DFT results

Within rev-vdW-DF2 on r2SCAN+rVV10 geometries, the reaction Si-O + NH3 → Si-NH2 + H-O of one molecule with one Si-O bond in Si4O5N2 with an amorphous structure (a single typical 1.62 Å bond between the attacked Si (bound to 3 O, 1 N) and the leaving O (bound to 2 Si, bond angle 124°)) (remark: not checked against measurements; a learned potential made the glass) is found to have an encounter complex energy relative to the infinitely separated molecule and glass of -0.18 eV.
Within rev-vdW-DF2 on r2SCAN+rVV10 geometries, the reaction Al-O + H2O → Al-OH + H-O of one molecule with one Al-O bond in amorphous Al2O3 (at one 1.72 Å bond picked for a low transition state, with the attacked Al bonded to 4 O, and the leaving O to 3 Al at angles of 127° and 148° to the bond) (remark: not checked against measurements; a learned potential made the glass; other bonds change too; the search is unsure in glasses with a metal; includes a lasting rearrangement of the glass) is found to have an encounter complex energy relative to the infinitely separated molecule and glass of -0.72 eV.
Within r2SCAN+rVV10, the reaction Si-Si + HCl → Si-Cl + H-Si of one molecule with one Si-Si bond in hydrogenated amorphous silicon carbide (SiC:H) with 42% H (modelled as Si40C44H60) (at one 2.39 Å bond picked as typical, with the attacked Si bonded to 2 C and 2 Si, and the leaving Si to 1 H, 2 C and 1 Si at angles of 98°, 116° and 116° to the bond) (remark: not checked against measurements; the glass is a bond-switching model) is found to have an encounter complex energy relative to the infinitely separated molecule and glass of 0.19 eV.
The reaction Hf-O + NH3 → Hf-NH2 + H-O of one molecule with one Hf-O bond in HfO2 with an amorphous structure (single typical site: bond length 2.04 Å, Hf under attack with 6 O neighbors, departing O with 3 Hf neighbors and angles to the bond of 103° and 140°) was studied in rev-vdW-DF2 on r2SCAN+rVV10 geometries (remark: not checked against measurements; a learned potential made the glass; other bonds change too; the search is unsure in glasses with a metal; counted from a lower form of the glass), where its encounter complex energy relative to the infinitely separated molecule and glass equals 0.46 eV.
The reaction Si-O + H2O → Si-OH + H-O of one molecule with one Si-O bond in La2Si2O7 with an amorphous structure (one typical bond, r(Si–O) = 1.59 Å, CN(attacked Si) = 4 O, CN(leaving O) = 1 Si + 2 La, θ at O = 95°, 119° relative to the bond) was studied in r2SCAN on r2SCAN+rVV10 geometries (remark: not checked against measurements; a learned potential made the glass; other bonds change too; the search is unsure in glasses with a metal), where its encounter complex energy relative to the infinitely separated molecule and glass equals 0.38 eV.
Within r2SCAN on r2SCAN+rVV10 geometries, the reaction P-O + H2O → P-OH + H-O of one molecule with one P-O bond in BPSG with an atomic ratio B:P:Si = 3:2:14 (modeled as Si28B6P4O75) (one site chosen for a low-lying TS, bond length 1.58 Å, attacked P neighbors: 4 O, leaving O neighbors: 1 P + 1 Si, P–O–Si angle: 131°) (remark: not checked against measurements; the glass is a bond-switching model; other bonds change too) is found to have an encounter complex energy relative to the infinitely separated molecule and glass of -0.37 eV.
The reaction Sc-O + H2O → Sc-OH + H-O of one molecule with one Sc-O bond in amorphous Sc2O3 (at one 2.11 Å bond picked for a low transition state and for a low product, with the attacked Sc bonded to 6 O, and the leaving O to 4 Sc at angles of 101°, 104° and 113° to the bond) was studied in PBE0-D3(BJ) on r2SCAN+rVV10 geometries (remark: not checked against measurements; a learned potential made the glass; the search is unsure in glasses with a metal), where its encounter complex energy relative to the infinitely separated molecule and glass equals -0.69 eV.
Within r2SCAN+rVV10, the reaction Si-N + HF → Si-F + H-N of one molecule with one Si-N bond in amorphous Si2N2O (at one 1.75 Å bond picked as typical, with the attacked Si bonded to 2 O and 2 N, and the leaving N to 3 Si at angles of 131° and 132° to the bond) (remark: not checked against measurements; a learned potential made the glass) is found to have an encounter complex energy relative to the infinitely separated molecule and glass of -0.38 eV.
The reaction Si-CH3 + HF → Si-F + CH4 of one molecule with one Si-CH3 bond in Si30C10O55H30 supercell representing OSG (SiCOH) with 1 terminal methyl per 3 Si (one typical bond, r = 1.84 Å, θ(Si–C–X) = 111°/111°/111°, nearest neighbors of attacked Si: 3 O and 1 C, of leaving C: 3 H and 1 Si) was studied in r2SCAN+rVV10 (remark: not checked against measurements; the glass is a bond-switching model), where its encounter complex energy relative to the infinitely separated molecule and glass equals -0.55 eV.
The reaction Si-O + H2 → Si-H + H-O of one molecule with one Si-O bond in P-doped silica glass (PSG, atomic P/Si = 1/8, Si32P4O74 supercell) (single typical site: bond length 1.62 Å, Si under attack with 4 O neighbors, departing O with 2 Si neighbors and a bond angle of 137°) was studied in rev-vdW-DF2 on r2SCAN+rVV10 geometries (remark: not checked against measurements; the glass is a bond-switching model), where its encounter complex energy relative to the infinitely separated molecule and glass equals 0.07 eV.
The reaction B-O + H2O → B-OH + H-O of one molecule with one B-O bond in borosilicate glass with four B to 15 Si (modelled as Si30B8O72) (at one 1.37 Å bond picked for a low transition state, with the attacked B bonded to 3 O, and the leaving O to 1 B and 1 Si at an angle of 124° to the bond) was studied in rev-vdW-DF2 on r2SCAN+rVV10 geometries (remark: not checked against measurements; the glass is a bond-switching model), where its encounter complex energy relative to the infinitely separated molecule and glass equals -0.48 eV.
Within r2SCAN+rVV10, the reaction Si-H + HF → Si-F + H2 of one molecule with one Si-H bond in amorphous SiN:H network in which H makes up 20% of the atoms (Si44N62H26 cell) (one representative 1.49 Å bond, attacked Si coordinated by 1 H and 3 N, leaving H by 1 Si) (remark: not checked against measurements; the glass is a bond-switching model) is found to have an encounter complex energy relative to the infinitely separated molecule and glass of -0.54 eV.